First-principles data

## orthorhombic Li3SbO4 (Pmn2_1)
PET-OMAD-S (machine-learned potential) results
remark: without LO-TO splitting
maximum zone-center phonon frequency (no LO-TO splitting): 722 cm^-1

## CoRhAl6 (P-6m2)
PET-OMat-S (machine-learned potential) results
atomic volume: 15 Å^3/atom